First-principles data

Crystal  System  Theory  Remark  Result
Mg-decorated Σ3(111)/[1-10] coherent twin GB in fcc-Rh  1.33 at/nm² of solute  RPBE  the same calculation in r2SCAN missed its lab check  segregation energy from its most stable site in bulk Rh (negative if bound) (most stable site) -0.08 eV
Mo diffusion along the coincidence-site-lattice interface between Rh(111) and Al-terminated α-Al2O3(0001)  lattices matched 3:1 by surface cells, in-plane rotation 30°, Al2O3 lattice strained to fit by -2.2% and -2.2%  r2SCAN meta-GGA  this method missed its lab check; an idealized interface; the cell's two interfaces act on each other across the thin layer  segregation energy from its most stable site in bulk Rh (negative if bound) -0.28 eV
F diffusion along the coincidence interface of Rh(111) with Si-terminated 3C-SiC(111)  lattices matched 4:3 by surface cells, in-plane rotation 30°, SiC lattice strained to fit by 0.7% and 0.7%  r2SCAN meta-GGA  this method missed its lab check; an idealized interface  segregation energy from its most stable site in bulk Rh (negative if bound) -2.29 eV
interfacial diffusion of Be along the Ti-terminated Rh(111)–TiN(111) coincidence boundary  lattices matched 16:13 by surface cells, in-plane rotation 13.9°, TiN lattice strained to fit by -0.4% and -0.4%  RPBE  the same calculation in r2SCAN missed its lab check; an idealized interface; metastable, as the host can rebuild around the defect  segregation energy from its most stable site in bulk Rh (negative if bound) -0.06 eV